hydroxylated monoclinic HfO2(-111) surface (2.3 terminal OH/nm², 2.3 bridging OH/nm²), intact adsorbed HCOOH, 0.76 nm⁻² coverage
functional: r²SCAN on r²SCAN+rVV10 geometries
remark: at best metastable, as a reacted form is lower
shift of the vacuum level by the adsorbate (relative to the adsorbate-free surface): -0.25 eV